Formula, Symmetry, Case, Method, Theoretical energy gap [eV]
AuPb, P21/m, -, HSE, 0.00
TiMoAs2 (titanium molybdenum arsenide), "Pmc21, no. 26", "ε_[001] = +2%, uniaxial", GGA-PBEsol, 0.00
MgHF, "Ima2, no. 46", -, DD-r2SCANH, 8.16
CClAs, "I4mm, no. 107", -, HSE06+D3, 3.99